At the r2SCAN-L level, InYSn2 (space group P4/mmm) shows a DOS within ~0.2 eV of E_F of 0.429 states/eV per atom.
At the HSE06 level, Ag2 B1 Pt6 (space group Fm3̄m, #225) (remark: doubtful) shows a DOS within ~0.2 eV of E_F of 0.657 states/eV per atom.
At the SCAN+rVV10 level, LiZnSn (space group F-43m) shows a DOS within ~0.2 eV of E_F of 0.344 states/eV per atom and a mean magnitude of the group velocity on the Fermi surface of 12.10 10⁵ m/s.
According to HSE06, Ag3 F1 H2 (space group Immm, #71) (pressurized to 1.5 GPa) has a DOS within ~0.2 eV of E_F of 0.033 states/eV per atom.
At the r2SCAN+SOC level, Co1 V1 (space group Pm3̄m, #221) (using the VRu cell parameters) shows a DOS within ~0.2 eV of E_F of 0.514 states/eV per atom, a maximum atom-resolved spin moment of 1.651 μB and a largest absolute orbital contribution to an atom's magnetic moment of 0.050 μB.
At the HSE06 level, Ta5Al (space group Cmmm) shows a DOS within ~0.2 eV of E_F of 0.774 states/eV per atom.
According to BEEF-vdW, Fe1 Pd7 (space group Fm3̄m, #225) has a DOS within ~0.2 eV of E_F of 1.334 states/eV per atom, a spin polarisation near the Fermi level of -47.64 % and a maximum atom-resolved spin moment of 3.353 μB.
At the WC level, Cu1 Rh1 Zn2 (space group P4mm, #99) shows a DOS within ~0.2 eV of E_F of 0.446 states/eV per atom and a mean magnitude of the group velocity on the Fermi surface of 5.047 10⁵ m/s.
At the LDA level, Ag1 In1 Zr1 (space group P6₃/mmc, #194) shows a DOS within ~0.2 eV of E_F of 0.772 states/eV per atom.
At the WC level, Cd1 Si1 Sr2 (space group Amm2, #38) shows a DOS within ~0.2 eV of E_F of 0.697 states/eV per atom and a mean magnitude of the group velocity on the Fermi surface of 2.364 10⁵ m/s.
At the rev-vdW-DF2 level, C4 Si1 Ta1 Zr2 (space group P3m1, #156) (+3% (112̄0) biaxial strain) shows a DOS within ~0.2 eV of E_F of 0.402 states/eV per atom.
At the r2SCAN level, Co4 Fe1 Ti3 (space group Im3̄m, #229) shows a DOS within ~0.2 eV of E_F of 0.568 states/eV per atom, a spin polarisation near the Fermi level of 62.29 % and a maximum atom-resolved spin moment of 3.232 μB.
According to GAM, Se5 Te1 Zr3 (space group P31m, #157) (using the Ti₃TeSe₅ cell parameters) has a DOS within ~0.2 eV of E_F of 0.271 states/eV per atom.
At the r2SCAN level, Mo1 S3 Se1 Ti1 (space group Cm, #8) (using the TiZrS₃Se cell parameters) shows a DOS within ~0.2 eV of E_F of 0.303 states/eV per atom, a spin polarisation near the Fermi level of 98.91 % and a maximum atom-resolved spin moment of 1.551 μB.
At the HSE06 level, Sc2FePd (space group P4/mmm) shows a DOS within ~0.2 eV of E_F of 0.189 states/eV per atom and a mean magnitude of the group velocity on the Fermi surface of 7.097 10⁵ m/s.
At the PBEsol level, Al2 Pt1 Rh1 Ti2 (space group P6̄m2, #187) shows a DOS within ~0.2 eV of E_F of 0.564 states/eV per atom, a Voigt–Reuss–Hill shear modulus of 47.69 GPa, a Young's modulus (Voigt–Reuss–Hill average) of 131.0 GPa, an elastic constant C11 of 302.1 GPa, an elastic constant C12 of 145.2 GPa and an elastic constant C13 of 103.7 GPa.
At the PBEsol level, La2Al3Si (space group Pmm2) (remark: doubtful) shows a DOS within ~0.2 eV of E_F of 0.396 states/eV per atom.
According to PBEsol+SOC, LaAgZn2 (space group F-43m) has a DOS within ~0.2 eV of E_F of 0.412 states/eV per atom and a mean magnitude of the group velocity on the Fermi surface of 4.841 10⁵ m/s.
At the HSE06 level, fcc Cu shows a DOS within ~0.2 eV of E_F of 0.223 states/eV per atom and a mean magnitude of the group velocity on the Fermi surface of 14.55 10⁵ m/s.
At the PBEsol level, Nb4ZnSnC2 (space group P-6m2) shows a DOS within ~0.2 eV of E_F of 0.498 states/eV per atom, a Voigt–Reuss–Hill shear modulus of 97.03 GPa, a Young's modulus (Voigt–Reuss–Hill average) of 245.3 GPa, an elastic constant C11 of 308.9 GPa, an elastic constant C12 of 104.1 GPa and an elastic constant C13 of 118.9 GPa.
According to optB86b-vdW, Al2 Cu1 Pt2 Ru1 (space group P4̄m2, #115) has a DOS within ~0.2 eV of E_F of 0.699 states/eV per atom.
At the MS-PBEl level, Rh1 Ru1 Ta1 (space group P6₃/mmc, #194) shows a DOS within ~0.2 eV of E_F of 0.449 states/eV per atom.
According to r2SCAN+D3(BJ)-ATM, La5Ga (space group Cmmm) has a DOS within ~0.2 eV of E_F of 1.155 states/eV per atom.
According to HSE06, Ge1 Nb1 Ni1 (space group P6̄2m, #189) has a DOS within ~0.2 eV of E_F of 0.447 states/eV per atom.
At the r2SCAN level, MgHfPtZn (space group F-43m) shows a DOS within ~0.2 eV of E_F of 0.426 states/eV per atom, a mean magnitude of the group velocity on the Fermi surface of 4.558 10⁵ m/s, an intraband plasma frequency ω_p (isotropic average) of 3.917 eV and an orientation-averaged ρλ product of 15.29 10⁻¹⁶ Ω m².
At the HSE06 level, Hf1 Pt1 (space group Pmma, #51) shows a DOS within ~0.2 eV of E_F of 0.404 states/eV per atom and a mean magnitude of the group velocity on the Fermi surface of 5.596 10⁵ m/s.
According to HSE06, BaZn3In (space group I4mm) has a DOS within ~0.2 eV of E_F of 0.492 states/eV per atom.
According to r2SCAN, Ag3 Ni1 (space group I4/mmm, #139) has a DOS within ~0.2 eV of E_F of 0.462 states/eV per atom, a mean magnitude of the group velocity on the Fermi surface of 5.964 10⁵ m/s, an intraband plasma frequency ω_p (isotropic average) of 5.621 eV, an ab-plane unscreened plasma frequency of 5.542 eV, a Drude ħω_p (c-axis component) of 5.777 eV and an orientation-averaged ρλ product of 10.66 10⁻¹⁶ Ω m².
At the rev-vdW-DF2 level, Nb1 Sn2 Te6 (space group C2/m, #12) shows a DOS within ~0.2 eV of E_F of 0.587 states/eV per atom.
At the r2SCAN level, Cr1 Mn2 Ni1 (space group P4/mmm, #123) (under uniaxial strain of -0.75% in the [100] direction) (remark: doubtful) shows a DOS within ~0.2 eV of E_F of 0.515 states/eV per atom, a mean magnitude of the group velocity on the Fermi surface of 3.698 10⁵ m/s, a spin polarisation near the Fermi level of -14.98 %, a maximum atom-resolved spin moment of 3.767 μB, a total energy per atom referenced to zero strain of 0.235 meV atom⁻¹ and an axial stress under uniaxial loading (tensile positive) of -0.715 GPa.
At the HSEsol level, FePt2Ni (space group P4/mmm) (-1.5% uniaxial strain along [001]) shows a DOS within ~0.2 eV of E_F of 0.289 states/eV per atom, a spin polarisation near the Fermi level of -45.25 %, a maximum atom-resolved spin moment of 3.729 μB, a total energy per atom referenced to zero strain of 2.035 meV atom⁻¹ and an axial stress under uniaxial loading (tensile positive) of -2.998 GPa.
According to optB88-vdW, WPd4 (space group R-3m) has a DOS within ~0.2 eV of E_F of 1.265 states/eV per atom.